Within HSE06 hybrid DFT, InGaSe2 (P4/mmm) (remark: doubtful) is found to have a mixing enthalpy with respect to Fm-3m InSe and Fm-3m GaSe of 8.602 meV per atom.